DFT results

(110) MgF2, ligand transfer F* + Si(CH3)4 → CH3* + SiF(CH3)3, which hands CH3 to a top Mg atom (originally bonded to 5 F), 1.58 nm² supercell / r2SCAN+rVV10 (remark: the ligand ends on another atom) / C-Mg distance in the product between the atoms that were meant to bond 3.77 Å